{"compound": "HP-Bi2O3", "space_group": "P31c", "method": "r²SCAN", "theoretical bandgap [eV]": 2.11, "experiment": "Bi2O3 (phase not stated): band gap 2.8 eV (n-type)"}
{"compound": "LiGdZn2Ge2 (lithium gadolinium zinc germanide)", "space_group": "P-3m1, No. 164", "system": "(01-11)-oriented surface", "method": "r²SCAN", "γ_surf [J/m^2]": 0.79}
{"compound": "SrRhPb intermetallic", "space_group": "C2/m, No. 12", "method": "r²SCAN", "shear modulus G [GPa]": 23, "modulus of elasticity in tension [GPa]": 58}
{"compound": "CuPt-ordered InSb0.5As0.5", "method": "r²SCAN+rVV10", "bulk modulus [GPa]": 51}
{"compound": "Ba2Ca3Mg2", "space_group": "Cmmm", "method": "r²SCAN+rVV10", "heat of formation [eV per atom]": -0.01}
{"compound": "W2CoB2 (tungsten cobalt boride)", "space_group": "Immm, No. 71", "method": "r²SCAN", "heat of formation [eV per atom]": -0.42}
{"compound": "CeCuSi2 (cerium copper silicide)", "space_group": "Cmcm, No. 63", "method": "r²SCAN", "maximum local magnetic moment [μB]": 0.90, "magnetization [T]": 0.00, "absolute spin polarisation at the Fermi level [%]": 0.00, "lowest energy among non-FM spin configurations, referenced to FM [meV per magnetic atom]": -4}
{"compound": "Hf6NiSb2 (hafnium nickel antimonide)", "space_group": "P-62m, No. 189", "system": "(11-20)-oriented surface, no spin", "method": "GGA-PBEsol", "γ_surf [J/m^2]": 1.83}